Computed values

| compound | space group | system | method | computed largest gap near EF [eV] | computed electronic gap between occupied and empty levels [eV] | net spin magnetization integrated over the cell [Bohr magnetons] | largest local magnetic moment (spin contribution) [Bohr magnetons] |
|---|---|---|---|---|---|---|---|
| Ni₂GeO₄ | Fd-3m | Si substituting for Ni, substitution level 1/8 | CAM-B3LYP | 4.584 | 4.584 | 14 | 1.733 |